Calculated properties

Crystal & Space group & Theory & Result \\
\hline
PdAgAl$_{4}$ & #123 & LDA (VWN) & density of states within about 0.2 eV of the Fermi level 0.331 states/eV per atom \\
CdHgZnSe$_{3}$ & #156 & r²SCAN & bulk modulus 54 GPa \\